DFT results

Calculations on Cr$_4$Ru (space group I4/m) with OFR2 (remark: doubtful: it includes the strain energy of another functional's geometry) yield a formation energy of 0.10 eV per atom.